Computed values

Compound  Symmetry  Theory  Remark  Mixing enthalpy with respect to Pm In3NP2 and Pm Al3NP2 [meV atom⁻¹]
ordered Al2.5In0.5NP2  No. 6  LDA  doubtful: it includes the strain energy of another functional's geometry  21.99